Calculated properties

According to transition-state theory on r2SCAN+rVV10, Mo(CO)6 adsorbed on a full inhibitor layer of pyridine (bound by pyridine → C5H4N* + ½ H2; 4.6 per nm²), less one molecule per cell, on clean molybdenum (110) surface (1.54 nm² supercell, gas pressure 10 Pa) (remark: not checked against measurements; it binds more strongly between the inhibitors; with estimated vibrations) has a log₁₀ of the equilibrium fractional surface coverage of the undissociated molecule at 250 °C, reactions excluded of -8.4.

At the transition-state theory on HSE06-D3(BJ)//r2SCAN+rVV10 level, tris(acetylacetonato)ruthenium adsorbed on a full inhibitor layer of acetic acid (bound by AcOH + OH* → C2H3O2* + H2O; 0.7 per nm²) on methylated a-SiO₂ representing SiOCH, with surface densities of 2.8 nm⁻² for Si-CH₃ and 1.4 nm⁻² for OH (1.45 nm² supercell, gas pressure 10 Pa) (remark: not checked against measurements; crowded by its periodic images; one patch of a glass that a learned potential made; the slab may have a lower form; with estimated vibrations) shows a log₁₀ of the equilibrium fractional surface coverage of the undissociated molecule at 250 °C, reactions excluded of -4.9.

According to transition-state theory on optB88-vdW//r2SCAN+rVV10, (cyclopentadienyl)tris(dimethylamido)hafnium adsorbed on a full inhibitor layer of 1,3-dimethylimidazol-2-ylidene (bound by IMe → C5H7N2* + ½ H2; 3.8 per nm²) on clean ruthenium (0001) surface (1.57 nm² supercell, gas pressure 10 Pa) (remark: not checked against measurements; with estimated vibrations) has a log₁₀ of the equilibrium fractional surface coverage of the undissociated molecule at 250 °C, reactions excluded of -7.9.

According to transition-state theory on rev-vdW-DF2//r2SCAN+rVV10, (cyclopentadienyl)tris(dimethylamido)hafnium adsorbed on a full inhibitor layer of pivalic acid (bound by tBuCOOH + OH* → C5H9O2* + H2O; 3.3 per nm²) on amorphous HfO₂ surface with an OH density of 6.7 nm⁻² (1.19 nm² supercell, gas pressure 10 Pa) (remark: not checked against measurements; one patch of a glass that a learned potential made; with estimated vibrations) has a log₁₀ of the equilibrium fractional surface coverage of the undissociated molecule at 250 °C, reactions excluded of -10.3.

According to transition-state theory on r2SCAN+rVV10, butyltrihydroxysilane adsorbed on clean copper (111) surface (0.88 nm² supercell, gas pressure 10 Pa) (remark: crowded by its periodic images) has a log₁₀ of the equilibrium fractional surface coverage of the undissociated molecule at 250 °C, reactions excluded of -3.6.

According to transition-state theory on r2SCAN+rVV10, MoO2Cl2 adsorbed on a full inhibitor layer of acetic acid (bound by AcOH + NH2* → C2H3O2* + NH3; 4.3 per nm²) on amorphous Si₃N₄ surface with 4.3 NH₂ nm⁻² and 4.3 NH nm⁻² (1.16 nm² supercell, gas pressure 10 Pa) (remark: not checked against measurements; one patch of a glass that a learned potential made; the slab has a lower form; with estimated vibrations) has a log₁₀ of the equilibrium fractional surface coverage of the undissociated molecule at 400 °C, reactions excluded of -5.5.

At the transition-state theory on HSE06-D3(BJ)//r2SCAN+rVV10 level, MoO2Cl2 adsorbed on a full inhibitor layer of acetic acid (bound by AcOH + OH* → C2H3O2* + H2O; 5.7 per nm²), less one molecule per cell, on model of the native oxide film on cobalt, wurtzite CoO(0001) with bridging OH at a surface density of 5.7 nm⁻² (1.40 nm² supercell, gas pressure 10 Pa) (remark: not checked against measurements; with estimated vibrations) shows a log₁₀ of the equilibrium fractional surface coverage of the undissociated molecule at 400 °C, reactions excluded of -0.2.

At the transition-state theory on optB88-vdW//r2SCAN+rVV10 level, trimethoxy(propyl)silane adsorbed on hydroxylated monoclinic ZrO₂(-111) facet bearing 4.5 bridging OH groups per square nanometer (1.33 nm² supercell, gas pressure 10 Pa) (remark: not checked against measurements; includes a rearrangement of the surface) shows a log₁₀ of the equilibrium fractional surface coverage of the undissociated molecule at 250 °C, reactions excluded of -0.8.

According to transition-state theory on optB88-vdW//r2SCAN+rVV10, bis(2,4-dimethylpentadienyl)ruthenium adsorbed on W native oxide, modeled as a-WO₃ with 4.1 OH/nm² (1.46 nm² supercell, gas pressure 10 Pa) (remark: not checked against measurements; one patch of a glass that a learned potential made) has a log₁₀ of the equilibrium fractional surface coverage of the undissociated molecule at 250 °C, reactions excluded of -2.2.

At the transition-state theory on optB88-vdW//r2SCAN+rVV10 level, MoCl5 adsorbed on a full inhibitor layer of trimethoxy(phenyl)silane (bound by SiPh(OMe)3 → SiC9H13O3* + ½ H2; 1.3 per nm²), less one molecule per cell, on clean tungsten (110) surface (1.48 nm² supercell, gas pressure 10 Pa) (remark: not checked against measurements; with estimated vibrations) shows a log₁₀ of the equilibrium fractional surface coverage of the undissociated molecule at 400 °C, reactions excluded of 0.0.

According to transition-state theory on optB88-vdW//r2SCAN+rVV10, tetrakis(dimethylamido)hafnium adsorbed on a full inhibitor layer of butanethiol (bound by BuSH → C4H9S* + ½ H2; 5.4 per nm²) on clean platinum (111) surface (1.67 nm² supercell, gas pressure 10 Pa) (remark: not checked against measurements; with estimated vibrations) has a log₁₀ of the equilibrium fractional surface coverage of the undissociated molecule at 250 °C, reactions excluded of -8.2.

At the transition-state theory on optB88-vdW//r2SCAN+rVV10 level, bis(acetylacetonato)dioxomolybdenum adsorbed on AlN(0001) with every outermost Al atom capped, 75% by NH₂ and 25% by NH₃ (1.00 nm² supercell, gas pressure 10 Pa) (remark: not checked against measurements; crowded by its periodic images; the polar slab has an unscreened field) shows a log₁₀ of the equilibrium fractional surface coverage of the undissociated molecule at 250 °C, reactions excluded of -4.2.

At the transition-state theory on r2SCAN+rVV10 level, bis(ethylcyclopentadienyl)ruthenium adsorbed on a full inhibitor layer of (dimethylamino)trimethylsilane (bound by SiMe3(NMe2) + H* → SiC3H9* + C2H7N; 2.8 per nm²) on Cu native-oxide surrogate, Cu₂O(100) with 5.6 bridging OH per square nanometer (1.43 nm² supercell, gas pressure 10 Pa) (remark: not checked against measurements; with estimated vibrations) shows a log₁₀ of the equilibrium fractional surface coverage of the undissociated molecule at 250 °C, reactions excluded of -8.6.

According to transition-state theory on ωB97M-V//r2SCAN+rVV10, HfCl4 adsorbed on a full inhibitor layer of butylphosphonic acid (bound by BuPO3H2 + H* → PC4H10O3* + H2; 5.1 per nm²) on dimerized Si(100)-(2×1) surface saturated with one H atom per dimer atom (1.18 nm² supercell, gas pressure 10 Pa) (remark: not checked against measurements; with estimated vibrations) has a log₁₀ of the equilibrium fractional surface coverage of the undissociated molecule at 250 °C, reactions excluded of -7.5.

According to transition-state theory on optB88-vdW//r2SCAN+rVV10, MoOCl4 adsorbed on amorphous MoO₃ slab with a surface OH density of 4.1 per nm², modeling the native oxide on molybdenum (1.46 nm² supercell, gas pressure 10 Pa) (remark: not checked against measurements; one patch of a glass that a learned potential made) has a log₁₀ of the equilibrium fractional surface coverage of the undissociated molecule at 250 °C, reactions excluded of -4.6.

According to transition-state theory on optB88-vdW//r2SCAN+rVV10, bis(ethylcyclopentadienyl)ruthenium adsorbed on a full inhibitor layer of butylphosphonic acid (bound by BuPO3H2 + OH* → PC4H10O3* + H2O; 5.4 per nm²), less one molecule per cell, on amorphous Al₂O₃ surface with an OH density of 7.2 nm⁻² (1.11 nm² supercell, gas pressure 10 Pa) (remark: not checked against measurements; one patch of a glass that a learned potential made; the reference layer relaxed to a lower form; the slab has a lower form; with estimated vibrations) has a log₁₀ of the equilibrium fractional surface coverage of the undissociated molecule at 250 °C, reactions excluded of -4.3.